Computed values

UBe2CsCl8 in R-3
functional: r2SCAN+U
formation enthalpy: -2.0 eV/atom

TlK2As in Pbcm
functional: r2SCAN+rVV10
colour parameter L*: 66
CIELAB a* (+ red, − green): -3
colour coordinate b*: -2
chroma (C*ab): 3

SrCo3(PO4)3 in Imma
functional: r2SCAN+U
incompressibility: 117 GPa

PtH2Cl6 in C2/c
functional: r2SCAN + SOC
valence-band spin splitting Δv: 0.00 meV
coefficient α of the SOC-induced valence-band spin splitting: 0.00 eV Å
spin-orbit-induced spin splitting in the conduction band: 0.00 meV
conduction band spin splitting parameter αc: 0.00 eV Å

PtLa2Te in R-3m
functional: r2SCAN+rVV10
average volume of lanthanum atoms by Bader partitioning: 23.2 Å3
average volume of platinum atoms by Bader partitioning: 34.7 Å3
average volume of tellurium atoms by Bader partitioning: 41.9 Å3

A-site-ordered perovskite Fe4Cu3HoO12 in Im-3
functional: r2SCAN+U shifted to the HSE06 gap
α_direct at λ = 589 nm: 3.7 per μm
ideal solar conversion efficiency of a 0.5 micron thick PV cell without phonon-assisted absorption: 21.6 %

6H-CrBaO3 in P6_3/mmc
functional: r2SCAN+U
rigidity modulus: 79.2 GPa
modulus of elasticity in tension: 202 GPa
Poisson's ratio: 0.27
crystallographic density Dx: 6.27 g cm⁻³
bulk modulus B: 149 GPa
AU: 0.25

SrPtRhO6 in P312
functional: DFT-r2SCAN
density of states effective mass for electrons: 11 mₑ
effective DOS Nc (T = 300 K): 8.6e+20 cm^-3
energy distance to the next-lowest conduction band with the same spin orientation: 0.20 eV
effective hole mass: 1.1 mₑ
mh* (DOS): 2.8 mₑ
valence band effective density of states Nv at room temperature: 1.2e+20 cm^-3

Pd7ZnP2 in I4/mmm
functional: DFT-r2SCAN
ħω_p: 4.71 eV
RMS Fermi velocity: 5.95 ×10⁵ m/s
resistivity–mean free path product (ρλ): 14.8 ×10⁻¹⁶ Ω m²
lowest plasma frequency ωp: 4.47 eV
maximum plasma energy ħω_p: 5.16 eV
ρ × λ (best axis): 12.8 ×10⁻¹⁶ Ω m²

YPd5As in P4/mmm
functional: DFT-r2SCAN
average volume per atom: 17 A^3/atom

PaLi2S3 in C2/m
functional: DFT-r2SCAN
closest Li–S contact distance: 2.69 Å
closest Pa–S contact distance: 2.73 Å

Au7Rb3 in Cmmm
functional: DFT-r2SCAN
ħω_p: 3.36 eV
RMS Fermi velocity: 7.76 ×10⁵ m/s
resistivity–mean free path product (ρλ): 35.7 ×10⁻¹⁶ Ω m²
lowest plasma frequency ωp: 2.46 eV
maximum plasma energy ħω_p: 4.51 eV
ρ × λ (best axis): 20.4 ×10⁻¹⁶ Ω m²

Zr4TaZn3 in P4/mmm
functional: DFT-r2SCAN
number of 4d electrons per zirconium atom in filled states: 3.4
mean energy of the filled zirconium 4d states measured from the Fermi level: -1.61 eV
number of 5d electrons per tantalum atom in filled states: 4.0
mean energy of the filled tantalum 5d states measured from the Fermi level: -1.46 eV
number of 3d electrons per zinc atom in filled states: 9.9
mean energy of the filled zinc 3d states measured from the Fermi level: -7.20 eV

Pt8Pd3Rh in P1
functional: DFT-r2SCAN
average volume of rhodium atoms by Bader partitioning: 13.7 Å3
average volume of palladium atoms by Bader partitioning: 13.8 Å3
average volume of platinum atoms by Bader partitioning: 15.8 Å3

ScCoKBr6 in C2
functional: r2SCAN+U+rVV10
average Bader charge of K: 0.86 e
average Bader charge of Co: 1.16 e
average Bader charge of Sc: 1.93 e
average Bader charge of Br: -0.66 e

FeAlO(PO4) in P21/c
functional: r2SCAN+U
net spin moment: 0.0 μB/atom

C8H15ClFNO4 in P-1
functional: r2SCAN+rVV10
average volume of carbon atoms by Bader partitioning: 7.2 Å3
average volume of hydrogen atoms by Bader partitioning: 5.5 Å3
average volume of oxygen atoms by Bader partitioning: 16.0 Å3
average volume of nitrogen atoms by Bader partitioning: 13.1 Å3
average volume of chlorine atoms by Bader partitioning: 34.3 Å3
average volume of fluorine atoms by Bader partitioning: 14.5 Å3

ZnCuCa2 in P4/mmm
functional: DFT-r2SCAN
imaginary part of the dielectric constant due to interband transitions at 0.5 eV: 35
imaginary part of the dielectric constant due to interband transitions at 0.75 eV: 16
imaginary part of the dielectric constant due to interband transitions at 1 eV: 5.9
imaginary part of the dielectric constant due to interband transitions at 1.25 eV: 3.6
imaginary part of the dielectric constant due to interband transitions at 1.5 eV: 4.2
imaginary part of the dielectric constant due to interband transitions at 2 eV: 4.6

brannerite-type V2MgO6 in C2/m
functional: r2SCAN shifted to the HSE06 gap
index of refraction at 589 nm almost perpendicular to the ab-plane: 2.17
index of refraction along b at a wavelength of 589 nm: 2.28
589 nm refractive index along an indicatrix axis inclined at 6° to a: 2.44

WHgO4 in C2/c
functional: DFT-r2SCAN
mh* at 19° from [101]: 0.71 mₑ
mh* (∥ b): 2.4 mₑ
valence-band hole effective mass at an angle of 23° to c: 2.4 mₑ

HfFe6Sn6 in P6/mmm
functional: DFT-r2SCAN
rigidity modulus: 64.9 GPa
modulus of elasticity in tension: 164 GPa
Poisson's ratio: 0.26
crystallographic density Dx: 9.19 g cm⁻³
bulk modulus B: 114 GPa
AU: 0.36

Pb2NiTeO6 in Fm-3m
functional: r2SCAN+U
closest Te–O contact distance: 1.92 Å
closest Ni–O contact distance: 2.06 Å
closest Pb–O contact distance: 2.82 Å

2H-WSe2
functional: r2SCAN+rVV10
number of 5d electrons per tungsten atom in filled states: 5.0
tungsten 5d band centre (filled states only, valence band top at zero): -3.22 eV
number of 4p electrons per selenium atom in filled states: 4.2
selenium 4p band centre (filled states only, valence band top at zero): -3.77 eV

Al4GaZn4 in I4/mmm
functional: DFT-r2SCAN
Vzz(Zn): 0.64 ×10²¹ V/m²
asymmetry parameter η of the Zn EFG tensor: 0.72
Zn NQCC (absolute value): 1.88 MHz
position of the highest-frequency peak in the zinc NQR spectrum: 0.523 MHz
Vzz(Ga): -2.35 ×10²¹ V/m²
asymmetry parameter η of the Ga EFG tensor: 0.00

RuW2B2 in Pnnm
functional: DFT-r2SCAN
partial DOS of W 5d states at EF per eV and W atom: 0.72
partial DOS of Ru 4d states at EF per eV and Ru atom: 1.14
partial DOS of B 2p states at EF per eV and B atom: 0.10

Hf3Ti2Ga3 in P63/mcm
functional: DFT-r2SCAN
net spin moment: 0.2 μB/atom

Zn8LaCa3 in P3m1
functional: DFT-r2SCAN
formation enthalpy: -0.3 eV/atom

W3Ta2 in P4/mmm
functional: DFT-r2SCAN
remark: metallic, and in good metals electrons carry most of the heat
ratio of bulk modulus to shear modulus: 2.72
longitudinal speed of sound: 4.70 km s⁻¹
vt: 2.33 km s⁻¹
mean sound speed: 2.62 km s⁻¹
Debye temperature (ΘD): 306 K
minimum lattice thermal conductivity: 0.80 W/mK
lab value: Ta0.40W0.60 (alloy, A2 (bcc), Im-3m): Debye temperature 317 K (calorimetric, low-temperature limit)

CoDySi2 in Cmcm
functional: DFT-r2SCAN
elastic tensor component C44: 82.1 GPa
elastic tensor component C55: 51.6 GPa
elastic tensor component C66: 71.1 GPa

AgFr5Cl4 in I4/mmm
functional: r2SCAN+rVV10
average Bader charge of Fr: 0.83 e
average Bader charge of Ag: -0.68 e
average Bader charge of Cl: -0.87 e

Hf2NiN in Cmcm
functional: DFT-r2SCAN
volume-normalized absorption cross section of a small nanosphere in water (400–700 nm): 16 μm²/μm³
volume-normalized absorption cross section of a small nanosphere in water (700–1350 nm): 6.3 μm²/μm³

Zn2Pt2ScSr in P-3m1
functional: DFT-r2SCAN
imaginary part of the dielectric constant due to interband transitions at 3 eV: 12
imaginary part of the dielectric constant due to interband transitions at 5 eV: 5.0